DFT results

With r2SCAN meta-GGA, we obtain for V_Co⁰ (site 2 of 2) in BaCoO₃ in R3̄m (30-atom supercell) a mean density of states in a window of roughly ±0.4 eV centred on EF of 0.403 states/eV per atom, a spin polarization around the Fermi energy of -97.95 %, a M_tot per cell of 9 μB and a highest spin moment of any atom of 1.463 μB.
Calculations on Cd_Zn (site 2 of 2) in Cu₁₃Zn₃ in P6̄m2 (on 1 of 9 sublattice sites) with HISS yield a mean density of states in a window of roughly ±0.4 eV centred on EF of 0.198 states/eV per atom.
Calculations on Ag_Pd in SrPdIn₄ in P2₁/m (on 1 of 4 sublattice sites) with r2SCAN meta-GGA yield a mean density of states in a window of roughly ±0.4 eV centred on EF of 0.353 states/eV per atom.
Calculations on Si substituting for P (site 3 of 3) in Ga6Al2N5P3 in Cm (1 in 6) with r2SCAN meta-GGA yield a mean density of states in a window of roughly ±0.4 eV centred on EF of 0.061 states/eV per atom.
With DFT (PBEsol), we obtain for Zr_Hf⁰ in Hf₂ZrW₃C₆ in C2/m (24-atom supercell) a mean density of states in a window of roughly ±0.4 eV centred on EF of 0.284 states/eV per atom.
Calculations on Pd₂NiTe₆ in P3̄1m with HSE06 hybrid DFT yield a mean density of states in a window of roughly ±0.4 eV centred on EF of 0.379 states/eV per atom.
With DFT (PBEsol), we obtain for BaMn₂Al₉ in P6/mmm a mean density of states in a window of roughly ±0.4 eV centred on EF of 0.495 states/eV per atom, a spin polarization around the Fermi energy of -23.42 %, a VRH shear modulus G of 49.94 GPa, a Hill-averaged Young's modulus of 122.5 GPa, a single-crystal elastic constant C11 of 139.6 GPa and a single-crystal elastic constant C12 of 58.57 GPa.
Calculations on Ca3Cu4Ga4 in I-43m with r2SCAN meta-GGA yield a mean density of states in a window of roughly ±0.4 eV centred on EF of 0.420 states/eV per atom.
Calculations on Ti5C4O in R-3m with HSE06 hybrid DFT yield a mean density of states in a window of roughly ±0.4 eV centred on EF of 0.292 states/eV per atom.
Calculations on NaRaAgAs₂ in F222 with LAK yield a mean density of states in a window of roughly ±0.4 eV centred on EF of 0.107 states/eV per atom.
With DFT-LDA, we obtain for Sc3Ni7B2 in C2/m a mean density of states in a window of roughly ±0.4 eV centred on EF of 0.613 states/eV per atom.
Calculations on K_La (next to 1 Ca, 3 La and 12 Pt) in CaLa₃Pt₈ in Cm (on 1 of 9 sublattice sites) with HSE12s yield a mean density of states in a window of roughly ±0.4 eV centred on EF of 0.462 states/eV per atom.
Calculations on O_P in CaCu₄P₂ in R3̄m (on 1 of 8 sublattice sites) with r2SCAN meta-GGA yield a mean density of states in a window of roughly ±0.4 eV centred on EF of 0.197 states/eV per atom.
Calculations on D1a WNi₄ with HSE06 hybrid DFT yield a mean density of states in a window of roughly ±0.4 eV centred on EF of 0.527 states/eV per atom.
With HSE06 hybrid DFT, we obtain for Pb substituting for Pd in TiPdGe in P-62m (1 in 9) a mean density of states in a window of roughly ±0.4 eV centred on EF of 0.473 states/eV per atom.
With r2SCAN meta-GGA, we obtain for Pb2CdSnTe4 in P4mm a mean density of states in a window of roughly ±0.4 eV centred on EF of 0.101 states/eV per atom.